Computed values

With HSE03, we obtain for a two-dimensional crystal of Mn$_2$CoO$_6$ [P-31m] (2-layer-thick film) (remark: doubtful) a total magnetic moment per atom of 0.56 μB/atom. With MACE-MPA-0 (machine-learned potential), we obtain for neutral antisite Hf on the Zr sublattice (HfZr) in Hf$_2$ZrCr$_2$N$_5$ [R-3m] (relative to the pure elements, supercell of 40 atoms) an energy of formation of -0.19 eV. Calculations on Rb2AgRhCl6 [P-3m1] with r2SCAN+D3(BJ)-ATM yield an average volume per atom of 27.2 Å³ per atom. With HSE06, we obtain for a Cd atom occupying a Zn lattice site (CdZn) (next to 3 Hf, 8 Ni and 3 Zn) in HfNi$_3$Zn$_2$ [P-3m1] (1/12 substitution) a substitution energy of 0.67 eV. Calculations on Pd$_8$Te [I4/mmm] with r2SCAN yield a cell length a of 8.318 Å, a c of 4.052 Å, a ρ of 11.60 g/cm³, a mean nearest-neighbour distance of 2.760 Å and a minimum nearest-neighbour distance of 2.757 Å. With MACE-MPA-0 (machine-learned potential), we obtain for Zr$_4$Cu$_2$Au$_2$AlGa$_3$ [Cmm2] a G$_H$ of 39.08 GPa, an isotropic Young's modulus in the Voigt–Reuss–Hill (VRH) scheme of 103.9 GPa, a maximum zone-centre vibrational frequency of the computational cell of 263.1 cm-1, a ΔE$_{mix}$ vs. P-43m Zr$_4$Au$_4$AlGa$_3$ and P-43m Zr$_4$Cu$_4$AlGa$_3$ of 6.649 meV atom⁻¹, a Poisson's ratio (Hill) of 0.329 and a longitudinal wave velocity of the polycrystalline aggregate of 4.404 km/s. Calculations on a two-dimensional crystal of Sb$_2$SeTe$_2$ [P2$_1$/m] (2-layer-thick film) with PET-MAD-S 1.6+D3(BJ) (machine-learned potential) yield a cleaving energy of 0.33 J/m^2. Calculations on the (1 0 0) surface of KRh$_2$P$_2$ [I4/mmm] (d$_{slab}$ = 3.9 Å) with r2SCAN+D3(BJ)-ATM yield an electronic DOS in a window of about ±0.2 eV centered on the Fermi energy of 0.811 states/eV per atom.